[r²SCAN] amorphous HfSiO4–crystalline Zr3Lu interface, interfacial oxygen 4.5 nm⁻² (remark: a learned potential made the glass; this method failed its lab check): eWF = 3.650 eV
[r²SCAN+rVV10] 1L-GaS/1L-WTeS: E_bind = 15.22 meV Å⁻², interlayer separation = 3.425 Å, interface dipole energy = -0.066 eV